DFT results

According to HSE06 hybrid DFT, antimony on the tellurium site ($\mathrm{Sb_{Te}}$) (site 5 of 6) in magnesium cadmium zinc telluride MgCd$_4$ZnTe$_6$ [P3m1] (dopant: Sb, 16.7%) (remark: doubtful: a missing or small moment may come from starting with too little spin, or none) has a total magnetization of the cell of 0.000 μ_B and a maximum spin magnetic moment on a single atom of 0.000 μ_B. According to HSE06 hybrid DFT, the (100) face of Cd2 Mg1 S1 Se2 [Cmc2$_1$] (12.6 Å thick film) has a mean nearest-neighbour (NN) spacing of 2.536 Å, a film thickness t from the outermost nuclear positions of 10.82 Å and a closest atom–atom distance of 2.468 Å. At the DFT (PBEsol) level, cadmium on the copper site ($\mathrm{Cd_{Cu}}$) in Au$_4$CuSn$_3$ intermetallic [P-6m2] (1 out of 4) shows an electronic density of states near the Fermi level (within about 0.4 eV) of 0.387 states/eV per atom. At the r2SCAN meta-GGA level, bismuth on the arsenic site ($\mathrm{Bi_{As}}$) (8-fold site) in tungsten arsenide WAs$_2$ [C2/m] (1 out of 24) shows a length of lattice vector a of 9.152 Å, a b-axis lattice constant of 3.374 Å, a cell parameter along the c axis of 7.739 Å, an average nearest-neighbor distance at the 8-coordinate dopant site of 2.915 Å and a ΔV$_{atom}$/V$_{atom}$ of 1.697 %. According to r2SCAN meta-GGA, the (110) face of potassium sodium iridium hydride K$_2$NaIrH$_6$ [Fm-3m] (11.3 Å thick film) has a computed smallest direct gap of 2.511 eV. According to r2SCAN meta-GGA, Sc3Fe2RuSi3 [Amm2] (remark: doubtful: it relaxed to a cell whose proportions differ from the given one's by over 8%) has a total magnetic moment per atom of 0.48 μB per atom. At the r2SCAN meta-GGA level, the silver gallium selenide AgGa$_2$Se$_4$ [P-42m] shows an electronic density of states near the Fermi level (within about 0.4 eV) of 0.423 states/eV per atom. At the PET-OMat-S (machine-learned potential) level, aluminum on the carbon site ($\mathrm{Al_{C}}$) in C1 Cd1 N2 [R-3m] (1 out of 16) shows a substitution energy of 2.23 eV. According to HSEsol, the (110) face of NiAuSn$_6$ intermetallic [C2/m] (9.9 Å thick film) has a computed band-gap energy of 0.00 eV. According to r2SCAN meta-GGA, Ca2 Fe2 Ge2 N1 [C2/m] has a closest atom–atom distance of 1.721 Å. According to vdW-DF-cx, the zirconium tungsten cobalt silicide ZrWCoSi$_2$ [I-4m2] has an electronic density of states near the Fermi level (within about 0.4 eV) of 0.900 states/eV per atom, a spin polarisation of the electronic states near the Fermi level of -16.42 % and a maximum spin magnetic moment on a single atom of 0.738 μ_B. At the HSE06 hybrid DFT level, the strontium calcium hafnium oxide Sr$_3$Ca$_3$HfO$_8$ [C2/m] (remark: doubtful: it includes the strain energy of another functional's geometry) shows an energy relative to the composition-weighted average of Sr$_6$HfO$_8$ and Ca$_6$HfO$_8$ in their Fm-3m forms of 29.08 meV/atom. At the OFR2 level, a neutral rhodium antisite on the niobium site ($\mathrm{Rh_{Nb}}$) in Nb$_6$MnRh intermetallic [Pm-3] (supercell size: 32 atoms) (remark: doubtful: the cells may be in different spin or electronic states, so their differences needn't come from the stated change) shows an electronic density of states near the Fermi level (within about 0.4 eV) of 0.992 states/eV per atom, a spin polarisation of the electronic states near the Fermi level of -13.08 %, a total magnetization of the cell of 5.623 μ_B and a maximum spin magnetic moment on a single atom of 2.563 μ_B. At the GFN1-xTB (tight binding) level, Pt2SeS [P42] (remark: doubtful: the gap is so narrow that the bands may be crossed or inverted) shows a computed band-gap energy of 0.02 eV. According to PBEsol+D3, a sheet of gallium aluminum sulfide GaAlS$_3$ [Cmc2$_1$] (1 ML) has a conduction band minimum below the vacuum level of 3.78 eV. At the PET-MAD-S 1.6 (machine-learned potential) level, a neutral Ir vacancy (site 3 of 4) in Sr3YIr8 [Cm] (36-atom cell, from the pure elements) shows an E$_f$ of 1.72 eV. According to r2SCAN meta-GGA, the (010) face of WMoIrAg intermetallic [Pmm2] (6.7 Å thick film) has a surface energy per unit area of 2.22 J/m^2. At the r2SCAN meta-GGA level, the (001) face of Nb$_6$Mo$_5$Mn intermetallic [Immm] (20.2 Å thick film) shows an electronic density of states near the Fermi level (within about 0.2 eV) of 0.707 states/eV per atom. At the sX-LDA level, the (010) face of scandium indium gallium nitride Sc$_2$In$_2$GaN$_5$ [Immm] (6.8 Å thick film) shows a VBM depth below vacuum of 4.66 eV. At the PBEsol+U level, Br1 Cl3 Cu1 Fe1 [P1] shows a maximum spin magnetic moment on a single atom of 4.082 μ_B. According to HISS, the (101) face of Cs1 F1 I1 [I4/mmm] (8.5 Å thick film) has a computed smallest direct gap of 3.364 eV. According to HSE06 hybrid DFT, the (100) face of C4 Hf5 N1 [C2/m] (18.7 Å thick film) has a work function of 4.09 eV. At the BLYP level, the (100) face of CaRuSn intermetallic [P4/nmm] (11.3 Å thick film) shows a work function of 3.29 eV. According to r2SCAN meta-GGA, phosphorus on the selenium site ($\mathrm{P_{Se}}$) (next to 1 Ca and 3 Mo) in Chevrel phase CaMo$_6$Se$_8$ (1 out of 16) has a substitution energy of 1.21 eV. According to HSE06 hybrid DFT, sulfur on the oxygen site ($\mathrm{S_{O}}$) (next to 2 Al and 1 Pt) in platinum aluminum oxide PtAlO$_4$ [I4$_1$md] (1 out of 16) has a substitution energy of 2.62 eV. According to HSE06 hybrid DFT, MnFeAl$_2$ intermetallic [Fm-3m] has a computed band-gap energy of 0.00 eV. According to r2SCAN meta-GGA, CaNi2P2O8 [R-3] has a maximum spin magnetic moment on a single atom of 1.699 μ_B. At the r2SCAN meta-GGA level, the (11-20) surface of FrZnBi [P-6m2] (11.7 Å film) shows a surface energy per unit area of 0.26 J/m^2. At the r2SCAN meta-GGA level, a neutral niobium vacancy ($\mathrm{V_{Nb}}$) in niobium fluoride Nb$_2$F$_5$ [Im-3m] (supercell size: 42 atoms) shows a mean radial shift ⟨Δr⟩ of the defect's first neighbours (negative if inward) of 0.122 Å and a maximum host-atom displacement of 0.263 Å. According to DFT-LDA, selenium on the bromine site ($\mathrm{Se_{Br}}$) in anti-K2NiF4-type K$_4$OBr$_2$ (1 out of 10) has a total magnetization of the cell of 0.999 μ_B and a maximum spin magnetic moment on a single atom of 0.157 μ_B. According to SCAN, the (010) face of barium sulfide BaS$_2$ [C2/c] (7.0 Å thick film) has a VBM depth below vacuum of 3.54 eV. According to LDA+U, the (100) face of C1 O5 Ti4 [C2/m] (18.3 Å thick film) has a work function of 3.51 eV.